Computed values

With r2SCAN, we obtain for the 193Ir Mössbauer spectrum of CaLaIrPd (space group F-43m) a δ(Ir) relative to metallic Ir of 2.36 mm/s and a quadrupole splitting (QS) at the Ir site of 0.00 mm/s.

With r2SCAN, we obtain for the 193Ir Mössbauer spectrum of Y5Ir2Ga (space group I4/mcm) a δ(Ir) relative to metallic Ir of 2.47 mm/s.

With r2SCAN, we obtain for the 193Ir nuclear gamma resonance (NGR) spectrum of silver iridium oxide (AgIr2O6) (space group P-31m, No. 162) a δ(Ir) relative to metallic Ir of 0.06 mm/s.

With r2SCAN, we obtain for the 193Ir Mössbauer spectrum of CoAlIrO6 (space group P-31c) a δ(Ir) relative to metallic Ir of 0.96 mm/s.

Calculations on the 193Ir Mössbauer spectrum of WNi8Ir2 (space group P-1) with r2SCAN yield a δ(Ir) relative to metallic Ir of 0.92 mm/s.

Calculations on the 193Ir nuclear gamma resonance (NGR) spectrum of SrIr4Zn8 intermetallic (space group I4/mmm, No. 139) with r2SCAN yield a δ(Ir) relative to metallic Ir of -0.29 mm/s.

With r2SCAN, we obtain for the 193Ir Mössbauer spectrum of Zr3Ir2Si3 (space group Cmcm) a δ(Ir) relative to metallic Ir of 0.23 mm/s.

With r²SCAN+rVV10, we obtain for the 193Ir Mössbauer spectrum of Gd6IrCl11 (space group C2/m) a δ(Ir) relative to metallic Ir of 3.28 mm/s.

Calculations on the 193Ir nuclear gamma resonance (NGR) spectrum of HfRhIrAl intermetallic (space group I-4m2, No. 119) with r2SCAN yield a δ(Ir) relative to metallic Ir of 0.56 mm/s.

With r2SCAN, we obtain for the 193Ir Mössbauer spectrum of Ni2IrZn8 (space group Cmmm) a δ(Ir) relative to metallic Ir of -0.11 mm/s.

With r2SCAN, we obtain for the 193Ir nuclear gamma resonance (NGR) spectrum of HfRhIrSn intermetallic (space group F-43m, No. 216) a δ(Ir) relative to metallic Ir of 0.16 mm/s.

Calculations on the 193Ir nuclear gamma resonance (NGR) spectrum of CaIrPtAl2 intermetallic (space group P4/nmm, No. 129) with r2SCAN yield a δ(Ir) relative to metallic Ir of 0.38 mm/s.